When Al5Mo (No. 150) is calculated with r²SCAN (remark: metallic, and in good metals electrons carry most of the heat), the K/μ is 1.31, the longitudinal sound velocity is 7.96 km s⁻¹, the shear sound velocity is 4.90 km s⁻¹, the average elastic wave velocity vm is 5.40 km s⁻¹, the Debye temp. is 650 K and the minimum lattice thermal conductivity κ_min is 1.6 W m-1 K-1.

We ran r²SCAN on CoCuAs (P4/nmm) and found that its Co magnetic moment is 0.61 μB.

When Pt6ScTi (No. 123) is calculated with r²SCAN, the elastic constant C11 is 346 GPa, the elastic constant C12 is 186 GPa, the elastic constant C13 is 184 GPa, the elastic constant C33 is 347 GPa, the elastic constant C44 is 132 GPa and the elastic constant C66 is 134 GPa.

When AlNNd2O3 (No. 107) is calculated with r²SCAN shifted to the HSE06 gap, the RI (long-wavelength limit) is 2.26, the ion-clamped dielectric constant is 5.09, the index of refraction at 589 nm is 2.41, the double refraction at long wavelengths is 0.009, the birefringence at 589 nm is 0.137 and the direct-transition absorption onset at α = 1 × 10⁴ cm⁻¹ is 2.13 eV.

When Ca8Pd2Pt (No. 8) is calculated with r²SCAN, the Pd-site Vzz is -7.84 ×10²¹ V/m², the Pd-site field-gradient asymmetry parameter is 0.42, the magnitude of the Pd quadrupole coupling constant is 125 MHz and the max. NQR freq. (Pd) is 36.4 MHz.

We ran r²SCAN on AgC2MgO6 (No. 2) and found that its Ag-site Vzz is -12.2 ×10²¹ V/m², its Ag-site field-gradient asymmetry parameter is 0.16, its Mg-site Vzz is -1.09 ×10²¹ V/m², its Mg-site field-gradient asymmetry parameter is 0.41, its magnitude of the Mg quadrupole coupling constant is 5.27 MHz and its max. NQR freq. (Mg) is 1.53 MHz.

We ran r²SCAN on MgSi (Cmcm) and found that its colour parameter L* is 75, its CIE a* is 0.00, its b* value is -12 and its CIELAB chroma C* is 12.

We ran r²SCAN on LaNi5P2 (Immm) and found that its bulk modulus B0 is 154 GPa.

We ran r²SCAN on FrBiSe2 (R-3m) and found that its Eg (r2SCAN, no SOC) is 1.31 eV.

We ran r²SCAN on GeNaO5Ta (No. 15) and found that its K/μ is 1.72, its longitudinal sound velocity is 5.29 km s⁻¹, its shear sound velocity is 3.03 km s⁻¹, its average elastic wave velocity vm is 3.36 km s⁻¹, its Debye temp. is 428 K and its minimum lattice thermal conductivity κ_min is 1.2 W m-1 K-1.

We ran r²SCAN+U on CaCo(PO4)2 (C2/m) and found that its enthalpy of formation is -2.30 eV atom⁻¹.

When SrSc2Mg9 (R-3m) is calculated with r²SCAN, the slope of ln(magnetic moment) vs. ln(volume) is 1.23 and the inverse volume compressibility is 38.8 GPa.

When OSc3 (No. 193) is calculated with r²SCAN, the computed energy gap is 0.00 eV.

When AuCu2Mg2Sc2Zn (No. 115) is calculated with r²SCAN, the unscreened Drude plasma energy is 5.16 eV, the lowest plasmon energy is 12.68 eV, the plasmonic figure of merit −ε′/ε″ at 633 nm is 0.81, the solar absorptance αs (opaque) is 34 %, the luminous transmittance T_lum for a 10 nm thin film is 47 % and the spectral width of the hyperbolic regime is 0.00 eV.

We ran r²SCAN on BaO12P4Rb2 (No. 82) and found that its valence-band separation Ev1 − Ev2 is 0.00 eV.

When Ba6GaBr5 (C2/m) is calculated with r²SCAN+rVV10, the interband imaginary permittivity ε″ at 3 eV is 2.5 and the interband imaginary permittivity ε″ at 5 eV is 1.6.